First-principles data

Compound; Space group; Case; Functional; Remark; Result
MgO; -; N at the O position; DFT-HSE06; -; "(0/1+) level relative to the valence band maximum 1.06 eV; (0/1+) level's depth below the conduction band minimum 5.48 eV; (1-/0) level relative to the valence band maximum 2.47 eV; (1-/0) level's depth below the conduction band minimum 4.08 eV"
triclinic Li₄WO₅; P-1, No. 2; Li vacancy, Wyckoff 1f, x = 0.5, y = 0, z = 0.5; r2SCAN with HSE06 band edges; -; "(1-/0) level relative to the valence band maximum 1.32 eV; (1-/0) level's depth below the conduction band minimum 3.74 eV"
triclinic SrSi₇P₁₀; P1, No. 1; Sr vacancy; DFT-HSE06; -; "(1-/2+) level relative to the valence band maximum 0.62 eV; (1-/2+) level's depth below the conduction band minimum 0.74 eV; (2-/1-) level relative to the valence band maximum 0.69 eV; (2-/1-) level's depth below the conduction band minimum 0.67 eV"
triclinic Ba₄TiN₄; P-1, No. 2; Fe at the Ti position; r2SCAN with HSE06 band edges; further charges may be stable; "(1+/2+) level relative to the valence band maximum 0.93 eV; (1+/2+) level's depth below the conduction band minimum 0.74 eV; (0/1+) level relative to the valence band maximum 1.12 eV; (0/1+) level's depth below the conduction band minimum 0.55 eV; (1-/0) level relative to the valence band maximum 1.12 eV; (1-/0) level's depth below the conduction band minimum 0.55 eV"
monoclinic SrV₂O₆; C2/m, No. 12; O self-interstitial; r2SCAN with HSE06 band edges; The perfect crystal gains by a distortion that a defect or a carrier set off in another calculation, so it is probably unstable at 0 K, and these numbers are for the undistorted form; "(0/1+) level relative to the valence band maximum 1.54 eV; (0/1+) level's depth below the conduction band minimum 2.46 eV; (2-/0) level relative to the valence band maximum 2.81 eV; (2-/0) level's depth below the conduction band minimum 1.19 eV"
orthorhombic Sr₂ZnS₃; Pnma, No. 62; H at an interstitial site; DFT-HSE06; -; "(1-/1+) level relative to the valence band maximum 1.93 eV; (1-/1+) level's depth below the conduction band minimum 1.45 eV"
orthorhombic SrSnS₃; Pnma, No. 62; N at the S position, Wyckoff position 4c at (0.47, 0.25, 0.1); r2SCAN with HSE06 band edges; -; "(0/1+) level relative to the valence band maximum 0.66 eV; (0/1+) level's depth below the conduction band minimum 0.95 eV; (1-/0) level relative to the valence band maximum 0.70 eV; (1-/0) level's depth below the conduction band minimum 0.91 eV"
triclinic Bi₇Ta₃O₁₈; P1, No. 1; O vacancy, 1a (0.32, 0.47, 0.93); DFT-HSE06; further charges may be stable; "(0/2+) level relative to the valence band maximum 2.50 eV; (0/2+) level's depth below the conduction band minimum 1.16 eV"
orthorhombic LiCl·H₂O; Cmcm, No. 63; H self-interstitial; DFT-HSE06; -; "(1-/1+) level relative to the valence band maximum 3.79 eV; (1-/1+) level's depth below the conduction band minimum 3.15 eV"
stannite CuZn₂InS₄; I-42m, No. 121; Zn on the Cu site; r2SCAN with HSE06 band edges; -; "(0/1+) level relative to the valence band maximum 2.02 eV; (0/1+) level's depth below the conduction band minimum 0.03 eV"
rhombohedral Ba₂MgC₆O₆N₆; R-3, No. 148; N vacancy; DD-RSH-CAM; further charges may be stable; "(0/1+) level relative to the valence band maximum 4.12 eV; (0/1+) level's depth below the conduction band minimum 3.24 eV; (1-/0) level relative to the valence band maximum 5.14 eV; (1-/0) level's depth below the conduction band minimum 2.22 eV"
monoclinic Ga₂Si₂O₇; P2₁/c, No. 14; Al at the Si position; r2SCAN with HSE06 band edges; -; "(1-/0) level relative to the valence band maximum 1.62 eV; (1-/0) level's depth below the conduction band minimum 4.21 eV"